DFT results

We ran r2SCAN+rVV10 on Th4Ge3Bi (R-3m, rhombohedral) and found that its D_calc is 9.57 g/cm3, its energy relative to the most stable decomposition products is -13 meV per atom, its cohesive energy (E_coh) is 5.93 eV per atom and its electronic density of states at the Fermi level N(E_F) is 0.25 per eV per atom.
When Sc6Fe2Al (Immm, orthorhombic) is calculated with r²SCAN, the largest atomic magnetic moment is 2.25 μB, the μ_0M_s is 0.14 T, the magnitude of the spin polarization at the Fermi level is 9 % and the energetic preference for ferromagnetism over the lowest-lying alternative ordering is 10 meV per magnetic atom.
When the (001) face of Ba2ZnAs2S6 (P2_1, monoclinic) (against: CdTe) is calculated with r2SCAN+rVV10, the ionization potential (semilocal DFT) is 6.05 eV and the electron affinity (semilocal DFT) is 4.02 eV.
We ran r²SCAN on the (10-1) surface of WAs2 (C2/m) and found that its WF is 5.09 eV.
When Na3Mg4CdOF11 (Pm, monoclinic) is calculated with r2SCAN+rVV10, the D_calc is 3.78 g/cm3, the energy relative to the most stable decomposition products is 58 meV per atom and the cohesive energy (E_coh) is 4.55 eV per atom.
We ran DD-r2SCANH with spin-orbit coupling on wurtzite gallium nitride and found that its calculated band gap is 3.68 eV. Measurements on GaN (P63mc) find a band gap of 3.4 eV (2H).
We ran r²SCAN on Al23Ge6RuO48 (Pm, monoclinic) and found that its shear elastic modulus is 102 GPa and its Young modulus is 259 GPa.
We ran r²SCAN on BaGdO3 (R-3c, rhombohedral) and found that its mean atomic volume is 16.7 Å^3/atom.
When the (20-1) surface of BiSc3S6 (P21/m) is calculated with r²SCAN, the valence band maximum below the vacuum level is 5.41 eV.
We ran r²SCAN on Ca7PbNb8F48 (R3m, rhombohedral) (remark: the magnetic order is undecided) and found that its net spin moment is 0.12 μB/atom.
When KLuO2 (R-3m, rhombohedral) is calculated with r²SCAN, the D_calc is 6.72 g/cm3, the energy relative to the most stable decomposition products is -166 meV per atom and the cohesive energy (E_coh) is 5.73 eV per atom.
We ran rev-vdW-DF2 on the (0001) face of vanadium disulfide (P-3m1, trigonal) and found that its E_surf is 0.22 J m⁻².
We ran DD-RSH-CAM with spin-orbit coupling on barium aluminate (P6_3/mcm, hexagonal) and found that its calculated E_g^dir − E_g (DD-RSH-CAM) is 0.00 eV.
We ran r2SCAN+rVV10 on Ag11MnGeAs3Se16 (Cm, monoclinic) (remark: the magnetic order is undecided) and found that its net spin moment is 0.16 μB/atom.
We ran r2SCAN+rVV10 on thallium niobate (P4mm, tetragonal) (remark: with most of the surface rearranged) and found that its Wulff shape elongation is 1 and its formation energy of a 5 nm nanoparticle is -2.229 eV per atom.
When Ba2YAlO5 (P2_1/m, monoclinic) is calculated with r²SCAN, the shear elastic modulus is 54 GPa and the Young modulus is 132 GPa.
We ran GGA-PBEsol on CsMgMnSbO6 (P-1, triclinic) and found that its shear elastic modulus is 36 GPa and its Young modulus is 93 GPa.
When ordered ZnTe0.8Se0.2 (P3m1, trigonal) is calculated with r²SCAN, the high-frequency dielectric constant ε_∞ (r2SCAN) is 7.45.
When Pt3Bi4Te2 (P31m) is calculated with r2SCAN+rVV10, the D_calc is 11.77 g/cm3, the energy relative to the most stable decomposition products is 27 meV per atom, the cohesive energy (E_coh) is 4.04 eV per atom and the electronic density of states at the Fermi level N(E_F) is 0.38 per eV per atom.
When Pt3CuAg5 (Cmcm, orthorhombic) is calculated with r2SCAN+rVV10, the D_calc is 14.01 g/cm3, the cohesive energy (E_coh) is 4.26 eV per atom and the electronic density of states at the Fermi level N(E_F) is 0.29 per eV per atom.
When the (100) face of LuAgSe2 (Pnma, orthorhombic) is calculated with r²SCAN, the valence band maximum below the vacuum level is 6.11 eV.
We ran r²SCAN on the (30-31) face of alpha-yttrium trialuminide and found that its WF is 3.81 eV.
We ran r²SCAN on Au2Zr5N4 (R-3m, rhombohedral) and found that its shear elastic modulus is 90 GPa and its Young modulus is 234 GPa.
When the (001) face of CuNiVO4 (Imma, orthorhombic) (slab: large) is calculated with the study of adsorption in HSE06 (starting from r2SCAN+rVV10's structures), the energy of adsorption of CO from the Heyd–Scuseria–Ernzerhof (HSE06) functional is -0.36 eV.
We ran r²SCAN on Hf2BN (R3m) and found that its shear elastic modulus is 148 GPa and its Young modulus is 364 GPa.
We ran r²SCAN on the (112) face of Zn4(O2)(SeO4)3 (I-4, tetragonal) (remark: perhaps lowered by a distortion) and found that its E_surf is 0.45 J m⁻².
When B3AsO6 (Cc, monoclinic) is calculated with r2SCAN+rVV10, the B_0 is 30 GPa.
We ran r2SCAN+rVV10 on Hg2GaSn (I-42d, tetragonal) and found that its net spin moment is 0.00 μB/atom.
When W2Re3O2N8H5 (P1, triclinic) is calculated with r2SCAN+rVV10, the mean atomic volume is 9.1 Å^3/atom.
We ran derived from HSE06, and from the study of doping limits (r2SCAN, against HSE06's band edges) on MgCdPtO4 (Imma, orthorhombic) and found that its separation of the n-type and p-type Fermi-level pinning energies is 1.36 eV.
We ran r2SCAN+rVV10 on CaSnSe2 (I4_1/amd, tetragonal) and found that its calculated smallest direct gap is 0.78 eV.
We ran r²SCAN on the (0001) face of Li2Y2Zr5N8 (P-3m1, trigonal) and found that its WF is 1.55 eV.